Simulation summary

formula & case & theory & remark & result \\
\hline
the gas-phase dissociative ionization e⁻ + IrO(OH)2 → Ir(OH)2 + O⁺ + 2 e⁻ & - & r²SCAN-D4//ωB97X-D3(BJ) & not checked against measurements; includes a large, rough spin-orbit shift; a ground state's spin is unsure & thermochemical threshold energy at 0 K 18.89 eV \\
Nb dopant on the Hf site at the 180° (100) domain wall in orthorhombic Pca2_1 HfO$_2$ & unflipped tetragonal distortion, zero polar-layer shift across the wall, q = +1, defect at x = 0, y = 0, z = 0 of the nonpolar parent cell, areal density 1/(51 Å²) on the wall & LDA on r²SCAN+rVV10 geometries & not checked against measurements; the fixed cell favours places midway through a step; uncorrected for its images' field, which can attract the wall & binding energy to the wall (positive if they attract) 0.065 eV \\
gas-phase dissociation ZnH(NMe2) → ZnH + NMe2 & - & r²SCAN-D4//ωB97X-D3(BJ) & not checked against measurements & bond dissociation energy at 0 K 2.74 eV \\
cleavage of the MoF–OH bond in gas-phase MoF(OH) & - & PBE0-D3(BJ)//ωB97X-D3(BJ) & not checked against measurements & bond dissociation energy at 0 K 4.07 eV \\